DFT results

| Crystal | Symmetry | System | Functional | Strain energy E$_s$ [meV per atom] | Average of the two in-plane principal stresses (tension taken as positive) [GPa] |
|---|---|---|---|---|---|
| ZnAl$_2$Se$_4$ | I$\bar{4}$2m | -2% equibiaxial strain in (110) | PBEsol+U | 6.538 | -2.241 |